HfO2 [Pca21], Ca on Hf's site, with the pure elements as reservoirs / rev-vdW-DF2 with HSE06 band edges (remark: not checked against measurements) / E_form (EF at midgap): 2.55 eV / stable charge state q at midgap EF: -2 e
B-Nb2O5 [C2/c], interstitial Mg, with the pure elements as reservoirs / r2SCAN with HSE06 band edges (remark: a lower state may be missing; not checked against measurements) / E_form (EF at midgap): -5.32 eV / stable charge state q at midgap EF: 2 e
β-Ga2O3 [C2/m], vanadium atom occupying a Ga lattice site, 4i site, CN = 6 (O), d_avg = 2.00 Å, each μ equal to that of the pure element / r2SCAN with HSE06 band edges (remark: not checked against measurements) / E_form (EF at midgap): -1.98 eV / stable charge state q at midgap EF: 1 e
cubic BAs [F-43m], interstitial Al, with the pure elements as reservoirs / DFT-HSE06 (remark: a lower state may be missing; not checked against measurements) / E_form (EF at midgap): 6.65 eV / stable charge state q at midgap EF: 2 e / charge-state +3 formation energy (EF at the VB maximum): 4.29 eV / charge-state +2 formation energy (EF at the VB maximum): 4.82 eV / charge-state +1 formation energy (EF at the VB maximum): 5.77 eV / charge-state 0 formation energy (EF at the VB maximum): 7.54 eV
α-AlF3 [R-3c], interstitial O, with the pure elements as reservoirs / rev-vdW-DF2 with HSE06 band edges (remark: a lower state may be missing; not checked against measurements) / E_form (EF at midgap): 2.88 eV / stable charge state q at midgap EF: 0.00 e
3C-SiC [F-43m], Mo on Si's site, with the pure elements as reservoirs / DFT-HSE06 (remark: a hybrid suits this metal reservoir poorly; not checked against measurements) / E_form (EF at midgap): 3.76 eV / stable charge state q at midgap EF: 1 e / charge-state +2 formation energy (EF at the VB maximum): 2.00 eV / charge-state +1 formation energy (EF at the VB maximum): 2.64 eV / charge-state 0 formation energy (EF at the VB maximum): 3.92 eV
zinc-blende InAs, N at an interstitial site (N_i), atoms exchanged with reservoirs of the pure elements / rev-vdW-DF2 with HSE06 band edges (remark: a lower state may be missing; not checked against measurements) / E_form (EF at midgap): 2.87 eV / stable charge state q at midgap EF: 1 e
monoclinic Al7 Ga1 N8 [Cm], Zr atom occupying a Ga lattice site (Zr_Ga), ordered alloy, chemical potentials referenced to the elemental phases / rev-vdW-DF2 with HSE06 band edges (remark: not checked against measurements) / E_form (EF at midgap): -0.93 eV / stable charge state q at midgap EF: 1 e
monoclinic As2 Se3 [C2/m], H at an interstitial site (H_i), atoms exchanged with reservoirs of the pure elements / r2SCAN+rVV10 with HSE06 band edges (remark: a lower state may be missing; not checked against measurements) / E_form (EF at midgap): 0.55 eV / stable charge state q at midgap EF: 1 e
HfZrO4 [P21], Ga on Hf's site, an ordered alloy, with the pure elements as reservoirs / rev-vdW-DF2 with HSE06 band edges (remark: not checked against measurements) / E_form (EF at midgap): 5.89 eV / stable charge state q at midgap EF: -1 e
rhombohedral BaTiO3 [R3m], Cr at an interstitial site (Cr_i), atoms exchanged with reservoirs of the pure elements / r2SCAN with HSE06 band edges (remark: a lower state may be missing; not checked against measurements) / E_form (EF at midgap): 1.10 eV / stable charge state q at midgap EF: 2 e
ZnO, substitutional K impurity at the Zn site, chemical potentials referenced to the elemental phases / r2SCAN with HSE06 band edges (remark: not converged with the cell's size; not checked against measurements) / E_form (EF at midgap): 2.51 eV / stable charge state q at midgap EF: -1 e